| Compound | Symmetry | Method | Density of electronic states g(E) within roughly 0.2 eV on either side of the Fermi level [states/eV per atom] |
|---|---|---|---|
| PbGe2C | P-6m2 | DFT-r2SCAN | 0.114 |